First-principles data

| Crystal | System | Method | Remark | E_seg relative to the same defect in bulk Al3Sc (negative = bound) [eV] |
|---|---|---|---|---|
| diffusion of the interstitial O along the coincidence interface of Al3Sc(111) with two sheets of graphene | commensurate 3:16 surface cells, θ = 30°, ε(graphene) = 1.8%, 1.8% | RPBE+D4 | the same calculation in r2SCAN missed its lab check; an idealized interface | -1.64 |
| diffusion of the pair of substitutional Ta and a vacancy on Al sites along the Σ5 (310)[001] symmetric tilt grain boundary in L12 Al3Sc | - | DFT (r2SCAN) | not checked against measurements | -2.54 |
| diffusion of the pair of substitutional Cl and a vacancy on Al sites along the coincidence interface of Al3Sc(111) with Ti-terminated TiN(111) | 1:4 lattice match, 0° rotation, strains of -3.4% and -3.4% in TiN | DFT (r2SCAN) | this method missed its lab check; an idealized interface | -0.01 |